Simulation summary

Formula, Space group, Case, Functional, Remark, Result
ScCr2Ge2, I4/mmm, -, HSEsol, -, density of states within about 0.2 eV of the Fermi energy 0.258 states/eV per atom; maximum local spin moment 3.471 μ_B
Cu2AsCl, P3m1, at p = 3 GPa, PBEsol+D3(BJ), -, density of states within about 0.2 eV of the Fermi energy 0.323 states/eV per atom; ⟨v_F⟩ 5.649 10⁵ m/s
Sc2TeS, R3m, -, DFT (LDA), "doubtful: the k-mesh, or the interpolation on it, may be too coarse", density of states within about 0.2 eV of the Fermi energy 0.247 states/eV per atom; ⟨v_F⟩ 2.744 10⁵ m/s
beta1-Cu3Al, Fm-3m, -, DFT (LDA), -, density of states within about 0.2 eV of the Fermi energy 0.264 states/eV per atom; ⟨v_F⟩ 11.91 10⁵ m/s
MgIrZn2O6, R3, at p = 5 GPa, DFT-r2SCAN, -, density of states within about 0.2 eV of the Fermi energy 0.613 states/eV per atom
Ru8Co, I4/mmm, -, DFT-r2SCAN, -, density of states within about 0.2 eV of the Fermi energy 1.059 states/eV per atom; spin polarisation near the Fermi level -9.80 %; maximum local spin moment 1.968 μ_B
BaIn2, P6/mmm, -, SG4, -, density of states within about 0.2 eV of the Fermi energy 0.680 states/eV per atom; ⟨v_F⟩ 5.794 10⁵ m/s; Voigt–Reuss–Hill shear modulus 20.60 GPa; Young's modulus (Voigt–Reuss–Hill average) 50.30 GPa; elastic tensor component C11 80.61 GPa; elastic tensor component C12 19.55 GPa
Eu2Zn7Al, P-4m2, -, PBEsol+SOC, doubtful, density of states within about 0.2 eV of the Fermi energy 1.303 states/eV per atom
In5N2PAs2, Imm2, -, DFT-PBEsol, -, density of states within about 0.2 eV of the Fermi energy 0.040 states/eV per atom
Nb2Ru3, I4/mmm, lattice parameters set to V2Ru3 values, DFT-PBEsol, -, density of states within about 0.2 eV of the Fermi energy 0.956 states/eV per atom
Ni3Au3Sn2, Pm, (001) plane strained biaxially by +1.6%, DFT-PBEsol, -, density of states within about 0.2 eV of the Fermi energy 0.529 states/eV per atom; energy relative to the unstrained structure 1.626 meV/atom; mean in-plane normal stress in the tension-positive convention 1.011 GPa
CaLu3Se4, Cmmm, -, WC, -, density of states within about 0.2 eV of the Fermi energy 0.413 states/eV per atom
Pd4Ag5, C2/m, (001) plane strained biaxially by -0.75%, DFT-PBEsol, -, density of states within about 0.2 eV of the Fermi energy 0.350 states/eV per atom; energy relative to the unstrained structure 1.083 meV/atom; mean in-plane normal stress in the tension-positive convention -1.486 GPa
GeSn8C, Cm, -, WC, -, density of states within about 0.2 eV of the Fermi energy 0.136 states/eV per atom
L10 AuCu, -, "[110] axis strained by +1.6%, remaining dimensions unchanged", rev-vdW-DF2, -, "density of states within about 0.2 eV of the Fermi energy 0.308 states/eV per atom; energy relative to the unstrained structure 2.289 meV/atom; σ (uniaxial, tension positive) 2.894 GPa"
Nb5WCo4, P4/mmm, -, r2SCAN+rVV10, -, density of states within about 0.2 eV of the Fermi energy 1.034 states/eV per atom